Compound	Symmetry	Method	Remark	Result
CeBePuN3	P21/m	DFT (r2SCAN)	-	calculated bandgap energy 0.00 eV
calcium gold zinc nitride (Ca2AuZnN)	P2_1/m	DFT (r2SCAN)	-	DOS(E_F) 0.35 per eV per atom
potassium neodymium samarium oxide (K3NdSm2O6)	C2/m	r2SCAN shifted to the HSE06 gap	-	index of refraction at 589 nm for light polarized perpendicular to the ab-plane 1.80; refractive index n along [100] at λ = 589 nm 1.89; index of refraction for b-polarized light (589 nm) 1.89
sodium aluminum chromium oxide (NaAlCr2O8)	C2/m	DFT (r2SCAN)	-	avg. Bader charge (Na) 0.91 e; avg. Bader charge (Al) 2.61 e; avg. Bader charge (Cr) 2.23 e; avg. Bader charge (O) -1.00 e
lithium copper titanium sulfide (LiCu3TiS4)	P-43m	DFT (r2SCAN)	-	average volume of lithium atoms by Bader partitioning 3.9 Å^3; average volume of copper atoms by Bader partitioning 14.2 Å^3; average volume of titanium atoms by Bader partitioning 9.2 Å^3; average volume of sulfur atoms by Bader partitioning 27.1 Å^3
Hf-Ti-Mn compound HfTiMn	Imma	DFT (r2SCAN)	-	R(450 nm) 50 %; R(550 nm) 58 %; R(633 nm) 56 %; R(650 nm) 56 %
N7ScSi4Sr	P6_3mc	DFT (r2SCAN)	-	avg. Bader charge (Sr) 1.57 e; avg. Bader charge (Sc) 2.05 e; avg. Bader charge (Si) 3.15 e; avg. Bader charge (N) -2.32 e
Mn-Pd-Au compound MnPd2Au6	C2/m	DFT (r2SCAN)	-	heat of formation -0.20 eV per atom
Mg2Pd2Pt4B	I4/mmm	DFT (r2SCAN)	-	hyperbolic bandwidth 0.00 eV; absorptive part ε_2 of the interband dielectric function averaged from 800 to 2500 nm 36
barium indium germanide (Ba2In3Ge)	Cm	DFT (r2SCAN)	-	compression modulus 34 GPa
CuInS4Si	I-4	DFT (r2SCAN)	-	B/G ratio 2.00; P-wave velocity V_P 4.65 km s⁻¹; transverse sound velocity 2.55 km s⁻¹; Debye-averaged speed of sound 2.84 km s⁻¹; T_D 303 K; minimal lattice thermal conductivity (k_min) 0.69 W/m·K
RhCuAuZn	Pmmm	DFT (r2SCAN)	-	Zn 3d orbital occupancy per atom 10; E_F-referenced center of mass of the occupied Zn 3d partial DOS -7.13 eV
Co2InIr2ZnZr2	P-4m2	DFT (r2SCAN)	-	worst-axis resistivity scaling figure of merit ρ_0 × λ 21.5 ×10⁻¹⁶ Ω m²
cerium platinum phosphide (CePt4P2)	Pnma	DFT (r2SCAN)	-	ε_2 at 0.5 eV excluding the intraband (Drude) term 52; ε_2 at 0.75 eV excluding the intraband (Drude) term 31; ε_2 at 1 eV excluding the intraband (Drude) term 26; ε_2 at 1.25 eV excluding the intraband (Drude) term 24; ε_2 at 1.5 eV excluding the intraband (Drude) term 21; ε_2 at 2 eV excluding the intraband (Drude) term 19
zirconium tantalum silicide (Zr5TaSi4)	P4/m	DFT (r2SCAN)	-	orbital-resolved DOS at E_F for Zr 4d (eV⁻¹ per Zr atom) 0.79; orbital-resolved DOS at E_F for Ta 5d (eV⁻¹ per Ta atom) 0.85; orbital-resolved DOS at E_F for Si 3p (eV⁻¹ per Si atom) 0.095
thallium iron titanium oxide (Tl2FeTiO6)	R3	r2SCAN+U	-	heat of formation -1.69 eV per atom
FO5RbU2	P4/mmm	r2SCAN+U	-	Rb 4p orbital occupancy per atom 5.9; VBM-referenced center of mass of the occupied Rb 4p partial DOS -9.28 eV; U 6d orbital occupancy per atom 1.5; VBM-referenced center of mass of the occupied U 6d partial DOS -3.63 eV; U 5f orbital occupancy per atom 2.5; VBM-referenced center of mass of the occupied U 5f partial DOS -1.42 eV
Pd12ZnAl3	P4/mmm	DFT (r2SCAN)	-	principal EFG component V_zz at the Zn site 0.47 ×10²¹ V/m²; Zn quadrupolar asymmetry parameter η_Q 0.00; abs(C_Q) for Zn 1.40 MHz; frequency of the uppermost Zn NQR line 0.420 MHz
VO(S2O7)(SO4)	P-1	hybrid DFT (HSE06)	-	calculated minimum direct energy gap 0.83 eV
calcium zinc phosphide (Ca2ZnP2)	P2_1/c	DFT (r2SCAN)	-	E(VB) − E(VB−1) 0.00 eV
bismuth nickel telluride (BiNi2Te2)	R-3m	r2SCAN+rVV10	-	avg. Bader charge (Bi) 0.28 e; avg. Bader charge (Ni) -0.08 e; avg. Bader charge (Te) -0.06 e
Au-Al compound Au4Al	Cmmm	DFT (r2SCAN)	metallic, and in good metals electrons carry most of the heat	B/G ratio 7.90; P-wave velocity V_P 3.16 km s⁻¹; transverse sound velocity 1.04 km s⁻¹; Debye-averaged speed of sound 1.18 km s⁻¹; T_D 134 K; minimal lattice thermal conductivity (k_min) 0.42 W/m·K
wurtzite GeSi	-	r2SCAN shifted to the HSE06 gap	-	refractive index for 589 nm light polarised normal to the c axis 3.93; real part of the refractive index for E ∥ c at 589 nm 4.15
Na2NpF8	I4/mmm	DFT (r2SCAN)	-	Np spin moment magnitude (with SOC) 0.85 μB; total spin mag. moment incl. SO coupling 0.90 μB per formula unit
Yb-Mg-Sn compound YbMgSn	P-62m	DFT (r2SCAN)	-	orbital-resolved DOS at E_F for Yb 5d (eV⁻¹ per Yb atom) 0.070; orbital-resolved DOS at E_F for Yb 4f (eV⁻¹ per Yb atom) 0.32; orbital-resolved DOS at E_F for Sn 5s (eV⁻¹ per Sn atom) 0.001; orbital-resolved DOS at E_F for Sn 5p (eV⁻¹ per Sn atom) 0.055
strontium iridium oxide (SrIrO4)	Pbcm	DFT (r2SCAN)	-	principal EFG component V_zz at the Sr site 6.07 ×10²¹ V/m²; Sr quadrupolar asymmetry parameter η_Q 0.74; abs(C_Q) for Sr 44.8 MHz; frequency of the uppermost Sr NQR line 7.12 MHz
gold neptunium iodide (AuNpI6)	C2/m	r2SCAN+rVV10	-	DOS(E_F) (with SOC) 0.25 per eV per atom
potassium calcium molybdenum fluoride (KCaMoF6)	P-31c	r2SCAN+U	-	calculated bandgap energy 4.51 eV
H8N2S	Fm-3m	r2SCAN + SOC	-	valence-band spin-splitting energy 0.00 meV; spin-splitting coefficient α_VB 0.00 eV Å; conduction-band spin splitting Δ_c 0.00 meV; conduction-band spin-splitting coefficient α 0.00 eV Å
Fe2Pd8Au	C2/m	DFT (r2SCAN)	-	principal EFG component V_zz at the Fe site -1.73 ×10²¹ V/m²; Fe quadrupolar asymmetry parameter η_Q 0.35
Zr-Ti-Fe compound ZrTiFe	Imma	DFT (r2SCAN)	-	volume per atom 16.9 A^3/atom
yttrium rhenium oxide (Y6ReO12)	R-3	hybrid DFT (HSE06)	-	calculated bandgap energy 1.66 eV